According to DFT-PBEsol, HfBi₂CaO₆ [No. 146] has a lowest zone-centre optic mode frequency (negative when imaginary) of 76.15 1/cm, an ε_∞ (isotropic average) of 5.657, a long-wavelength index of refraction (isotropic average) of 2.378 and a linear birefringence (e-ray index minus o-ray index) of -0.070. According to OFR2, CoFeBaP₂O₈ [No. 146] has a net magnetization of 0.54 Bohr magnetons per atom.